According to DFT (r2SCAN), ordered ZrCuSn₀.₅Si₀.₅P (P-4m2) has a heat of formation of -0.66 eV per atom.
At the hybrid DFT (HSE06) level, RuPt₄Au (Amm2) shows a calculated band gap of 0.00 eV.
At the rev-vdW-DF2 level, ZrTiSe2H2Br2 (R3m) (1 + 1 superlattice) shows an electron effective mass m* of 1.43 mₑ.
According to DFT (r2SCAN), FeCoSi (Pnma) (remark: doubtful: it relaxed to a cell whose proportions differ from the given one's by over 8%) has a calculated band gap of 0.00 eV.